First-principles data

(010)-oriented ZrCoSi surface (Pnma), film 7.6 angstroms in thickness; DFT (LDA); work function φ: 4.45 eV
divanadium phosphide (Pnma), Nb(V) (13-fold site), 12.5% Nb doping; DFT-PBEsol; near-Fermi-level density of states (DOS, window half-width ≈ 0.4 eV): 0.787 states/eV per atom
ZrRh5Si (P4/mmm), Rh(Si)^{0}, 28-atom host supercell, chemical potentials taken from the elemental phases; DFT-PBEsol; energy of formation: 4.77 eV
Au5Cu7 (C2/m), v(Cu)^{0} (site 4 of 4), 36-atom supercell; DFT-r2SCAN; near-Fermi-level density of states (DOS, window half-width ≈ 0.4 eV): 0.284 states/eV per atom
Ba5InAl5 (P-6m2), Sn substituting for Al (4-fold site), 1 in 15; r2SCAN+D3(BJ)-ATM; ΔE_sub: -0.65 eV
(11-20)-oriented La2RhSe surface (R-3m), film 6.2 angstroms in thickness; DFT-PBEsol; work function φ: 3.07 eV
VSn2PtS7Te (Cm); PBEsol+SOC; net magnetic moment μ: 0.12 μ_B/atom
ordered Sn0.5Si0.5O2 (Cmmm), vanadium replacing Sn, 1 out of 4; DFT-r2SCAN; total magnetic moment per cell: 1 Bohr magnetons; maximum atom-resolved spin moment: 0.886 Bohr magnetons
Pt5Sn (C2/m); DFT-PBEsol; near-Fermi-level density of states (DOS, window half-width ≈ 0.4 eV): 0.790 states/eV per atom
Cd2Zn2S3Te (Pm), v(S)^{0} (site 1 of 3), 32-atom supercell; HSE12; calculated largest spacing between adjacent energy levels near the Fermi level: 2.486 eV; calculated energy of the lowest unoccupied state relative to the highest occupied state: 2.486 eV
WCrFe (Imma); SOGGA; near-Fermi-level density of states (DOS, window half-width ≈ 0.4 eV): 1.199 states/eV per atom
Zr4ZnO2 (P21/m), Zn(i)^{0}, 28-atom supercell; DFT-HSE06; near-Fermi-level density of states (DOS, window half-width ≈ 0.4 eV): 0.388 states/eV per atom
YScO2 (R-3m), Bi substituting for Sc, 1 in 7; TM; calculated energy of the lowest unoccupied state relative to the highest occupied state: 0.000 eV
ilmenite CdSnO3 (R-3); SevenNet-0 (machine-learned potential); incompressibility: 133 GPa; vs experiment: CdSnO3 (phase not stated): bulk modulus 185 GPa
(110)-oriented HfAuAg surface (P4/mmm), film 5.0 angstroms in thickness; SOGGA; near-Fermi-level density of states (DOS, window half-width ≈ 0.2 eV): 0.626 states/eV per atom
TaIr (P4/mmm), (110) surface, 6.0 Å film; DFT (LDA); near-Fermi-level density of states (DOS, window half-width ≈ 0.2 eV): 1.068 states/eV per atom
Rh2NiInB (P4/mmm), v(In)^{0}, 30-atom supercell; r2SCAN+rVV10; near-Fermi-level density of states (DOS, window half-width ≈ 0.4 eV): 0.668 states/eV per atom
(110)-oriented Zr5RuFe4 surface (P4/mmm), film 8.9 angstroms in thickness; DFT-r2SCAN (remark: doubtful); γ_surf: 1.91 J/m^2
(001)-oriented nickel diantimonide surface (Pa-3), film 9.3 angstroms in thickness; DFT-HSE06 (remark: doubtful: it includes the strain energy of another functional's geometry); γ_surf: 0.54 J/m^2
(010)-oriented orthorhombic nickel germanide surface (Pnma), film 5.1 angstroms in thickness; r2SCAN+rVV10; near-Fermi-level density of states (DOS, window half-width ≈ 0.4 eV): 0.521 states/eV per atom
Ga6Al3As5TeSb3 (Cm), close pair; DFT-r2SCAN; shortest Te···Te pair distance d_min: 4.135 Å
AgZn2GaTe4 (Pm); DFT-PBEsol; density: 5.840 g/cc; mean distance to the closest neighbouring atom: 2.615 Å; a: 7.136 Å; b-axis lattice constant: 4.331 Å; c: 7.533 Å; lattice parameter β (conventional cell): 90.16 deg
Ti5NbSb2 (P-4m2); DFT-r2SCAN; volume: 17.8 Å^3/atom
Ta3CSe3 (R-3), sheet, 1 layer; vdW-DF3-opt2; work function φ: 4.97 eV